Simulation summary

Within HSE06 on r²SCAN geometries, an O atom (bonded to 1 In and 2 Ga; 3.86 Å from the defect) at an O vacancy (charge +2; the missing O was bonded to 1 In, 1 Ga and 1 Zn; nearest metals Zn at 2.3 Å, Zn at 2.8 Å, Ga at 3.0 Å, Ga at 3.0 Å and In at 3.2 Å) in a-InGaZnO₄ model prepared by cooling at 3 K/ps (remark: such values missed their lab check; a learned potential made the glass) is found to have a ¹⁷O quadrupole coupling constant (C_Q) of 4.16 MHz.